## amorphous SiO₂ with a free OH coverage of 1.4 per nm², ligand transfer O* + SOBr2 → O-SOBr* + Br*, which hands Br to a top Si atom (originally bonded to 4 O), simulation cell with a 1.45 nm² cross-section parallel to the surface
rev-vdW-DF2//r2SCAN+rVV10 results
remark: not checked against measurements; a lower path may exist; one patch of a glass that a learned potential made; the barrier may be largely the molecule's release from another site; the site is in a strained three-membered ring; the surface is metastable, as it has a lower form
activation barrier (from the adsorbed state): 1.66 eV
transition-state energy (relative to the separated reactants): 0.96 eV
reverse barrier: 1.66 eV
overall barrier (largest rise from any state to a later one): 1.66 eV

## otherwise hydrogen-terminated Ge(001) 2x1 surface, reaction SiCl3* + H* → SiCl2* + HCl(g) (elimination from an adsorbed fragment; the group's Cl leaves with the other site's H, and its Si atom bonds to that site) at neighbouring atoms of two dimers in one row (Ge-SiCl3 and Ge-H), cell cross-section 2.56 nm² parallel to the surface
r2SCAN+rVV10 results
remark: not checked against measurements
activation barrier: 2.83 eV
reverse barrier (from the adsorbed products): 1.21 eV